Computed values

Calculations on an In-on-C substitution in 4H-SiC (polytype 4H, C h-site, defect charge +1, spin 2S = 2) with HSE06 (remark: its small supercell probably lowers the symmetry; from a small supercell, whose images affect the defect strongly) yield a distance from In to Si (the nearest Si) of 2.27 Å, a stretching force constant between In and Si (the nearest Si) of 17.5 eV/Å², a distance from In to Si (the 2nd to 4th nearest Si) of 2.32 Å and a stretching force constant between In and Si (the 2nd to 4th nearest Si) of 12.9 eV/Å².